Calculated properties

- rhombohedral GaS in R3m, No. 160, two-dimensional (2D) nanosheet, layer number N = 1: PBE+D3(BJ) cleavage energy 0.29 J m⁻²
- rhombohedral NbCuO3 (11-20) surface in R-3c, No. 167, slab thickness = 5.1 Å: PBE E_vac − E_VBM 5.82 eV